Calculated properties

AuGaI4 (I-4), on the lattice of AgGaI4 by r²SCAN (remark: doubtful) => avg. NN distance at the Au site (4 neighbors) 2.801 Å
monoclinic AuBrCl (P2_1/m) by rVV10 => avg. NN distance at the Au site (4 neighbors) 2.555 Å
monoclinic HfAu2Sr2Se5 (C2/m) by GGA-PBEsol => avg. NN distance at the Au site (4 neighbors) 2.579 Å
monoclinic HgAu2GeS2Te2 (C2) by GGA-PBEsol => avg. NN distance at the Au site (4 neighbors) 2.785 Å
monoclinic InAuSTe (Cc) by HSE => avg. NN distance at the Au site (4 neighbors) 2.981 Å
monoclinic Au2SiS3 (Cc) by r²SCAN => avg. NN distance at the Au site (4 neighbors) 2.682 Å
monoclinic GaAuMgSe3 (Cm) by HSE => avg. NN distance at the Au site (4 neighbors) 2.631 Å
monoclinic HgAu2SiS3Se (Cm) by HSE => avg. NN distance at the Au site (4 neighbors) 2.693 Å